HSE06-D3(BJ)//r2SCAN+rVV10 with a CCSD(T) cluster correction run on Si(111) surface with each topmost Si atom bonded to one H atom, etch step (*Si)GeH2F + H2O(g) → *SiH + GeH2F(OH)(g) (H2O breaking the last Ge-Si back bond), simulation cell of 1.15 nm² (remark: not checked against measurements) finished: E_ads of the reactant (negative if bound) = -0.26 eV, relative energy of the separated products (separated reactants = 0) = 0.16 eV, reaction energy from separated reactants to adsorbed products = -0.06 eV, desorption energy of the gas-phase product = 0.22 eV
ωB97M-V//r2SCAN+rVV10 with a CCSD(T) cluster correction run on bare α-quartz SiO2(0001), closed by siloxane bridges, etch step (*O)4Si + HF(g) → (*O)3SiF + *OH (HF breaking the Si-O back bond), surface area of 1.44 nm² per cell (remark: not checked against measurements) finished: reactant adsorption energy before reaction (negative means binding) = -0.22 eV, product energy with respect to the separated reactants = 1.17 eV
RPBE//r2SCAN+rVV10 run on H-terminated Ge(001)-(2×1) except at the reaction site, reaction SiH2Cl2(g) → SiH2Cl* + Cl* (dissociative adsorption) at the two atoms of one dimer (bare Ge and bare Ge), A = 2.56 nm² per surface cell (remark: not checked against measurements) finished: reactant adsorption energy (negative if bound) = 0.22 eV, E_rxn (product vs. separated reactants) = -0.76 eV
r2SCAN+rVV10 run on bilayer-stepped 4H-SiC(000-1):H surface, reaction SiH2(g) + H* → SiH3* (insertion in a surface bond) at a surface Si atom at a step's edge, A = 2.62 nm² per surface cell (remark: not checked against measurements; a structure isn't fully relaxed) finished: reactant adsorption energy (negative if bound) = -1.17 eV, E_rxn (product vs. separated reactants) = -2.60 eV
HSE06-D3(BJ)//r2SCAN+rVV10 run on α-AlF3(01-12) with one added AlF3 unit, ligand transfer F* + SiCl4 → Cl* + SiFCl3, which hands Cl to the added Al atom (originally bonded to 5 F; already with 2 Cl in place of as many F), 1.92 nm² cell (remark: not checked against measurements) finished: reactant adsorption energy before reaction (negative means binding) = -0.67 eV
r2SCAN+rVV10 run on clean 2×1-reconstructed Si(001) surface with one Sb atom at the nearest like surface site to which the reaction site is not bonded, reaction PH3(g) → PH2* + H* (dissociative adsorption) at the two atoms of one dimer (bare Si and bare Si), A = 2.36 nm² per surface cell (remark: not checked against measurements; the adsorbed state is at another site) finished: reactant adsorption energy (negative if bound) = -1.30 eV
r2SCAN+rVV10 run on clean, fully strained Si0.5Ge0.5(001)-2×1, lattice-matched in plane to Si (strain −2.0%), reaction SiH3CH3(g) → SiH2CH3* + H* (dissociative adsorption; SiH2CH3 goes to the Si atom and H to the Ge atom) at the two atoms of one dimer (bare Si and bare Ge), A = 2.36 nm² per surface cell (remark: not checked against measurements; one random arrangement of the alloy) finished: reactant adsorption energy (negative if bound) = -0.50 eV, E_rxn (product vs. separated reactants) = -1.96 eV
r2SCAN+rVV10 run on clean AlN(11-20), reaction H2O(g) → OH* + H* (dissociative adsorption; OH goes to the Al atom and H to the N atom) at two bonded surface atoms (bare Al and bare N), 1.07 nm² cell (remark: not checked against measurements) finished: reactant adsorption energy (negative if bound) = -1.97 eV, E_rxn at the most stable site found (product vs. separated reactants) = -2.24 eV
rev-vdW-DF2//r2SCAN+rVV10 run on hydroxylated rutile SnO2(110), with 4.7 terminal OH and 4.7 bridging OH per nm², reaction O-H* + SnCl4 → O-SnCl3* + HCl (first ligand exchange), 1.29 nm² cell (remark: not checked against measurements; sensitive to the slab's thickness) finished: reactant adsorption energy (negative if bound) = -0.62 eV, reaction energy after desorption of the gaseous product, relative to the separated reactants = 0.30 eV, reaction energy at the most stable site found, from separated reactants to separated products = 0.15 eV, reaction energy from separated reactants to adsorbed products, before desorption = -0.13 eV, product desorption energy = 0.43 eV
rev-vdW-DF2//r2SCAN+rVV10 run on hydroxylated monoclinic ZrO2(-111) surface with a bridging OH density of 4.5 nm⁻², reaction O-H* + HfCl4 → O-HfCl3* + HCl (first ligand exchange), A = 1.33 nm² per surface cell (remark: not checked against measurements; a more strongly bound state lies off this path) finished: reactant adsorption energy (negative if bound) = -2.70 eV
ωB97M-V//r2SCAN+rVV10 run on NH2/NH-terminated β-Si3N4(0001) (6.0 NH2 nm⁻², 6.0 NH nm⁻²), reaction N-H* + Ru(EtCp)(dmpd) → N-Ru(EtCp)* + Hdmpd (first ligand exchange; dmpd = 2,4-dimethylpentadienyl), A = 1.50 nm² per surface cell (remark: not checked against measurements) finished: reactant adsorption energy (negative if bound) = -0.80 eV, reaction energy after desorption of the gaseous product, relative to the separated reactants = 1.19 eV, reaction energy at the most stable site found, from separated reactants to separated products = 1.09 eV, reaction energy from separated reactants to adsorbed products, before desorption = 0.69 eV, product desorption energy = 0.51 eV
r2SCAN+rVV10 run on bare a-Al2O3 slab, ligand transfer O* + CCl4 → O-CCl3* + Cl*, which hands Cl to a top Al atom (originally bonded to 3 O), surface area of 1.11 nm² per cell (remark: not checked against measurements; one patch of a glass that a learned potential made) finished: reactant adsorption energy before reaction (negative means binding) = -0.67 eV, product energy with respect to the separated reactants = -2.50 eV
r2SCAN+rVV10 run on adsorbate-free Ti(0001), etch step CHF3(g) → CHF (on 3 Ti) + 2 F (each on 3 Ti) (CHF3 breaking its C-F bond), surface area of 1.19 nm² per cell (remark: not checked against measurements; r2SCAN+rVV10's magnetism here may be an artefact) finished: reactant adsorption energy before reaction (negative means binding) = -0.19 eV, product energy with respect to the separated reactants = -6.89 eV
ωB97M-V//r2SCAN+rVV10 run on otherwise clean GaN(11-20) surface, reaction H2(g) + C2H5* → H* + C2H6(g) (exchange with a surface group; the molecule's H atom bonds to the surface group's C atom, and the rest of the molecule stays on the surface) at a surface Ga atom, neighbouring N site occupied by H, cell area 1.14 nm² (remark: not checked against measurements) finished: reactant adsorption energy (negative if bound) = -0.16 eV, reaction energy after desorption of the gaseous product, relative to the separated reactants = -0.04 eV, reaction energy from separated reactants to adsorbed products, before desorption = -0.45 eV, product desorption energy = 0.42 eV
ωB97M-V//r2SCAN+rVV10 run on F-terminated β-Ga2O3(010) (11.6 F/nm²), ligand transfer F* + HI → I* + HF, which hands I to a top Ga atom (originally bonded to 3 F and 2 O), surface area of 1.37 nm² per cell (remark: not checked against measurements; the surface is metastable, as it has a lower form) finished: reactant adsorption energy before reaction (negative means binding) = -0.68 eV, reaction energy from the separated reactants to the adsorbed products, before desorption = -1.28 eV, overall reaction energy for the lowest-energy surface structure found, separated reactants to separated products = -0.72 eV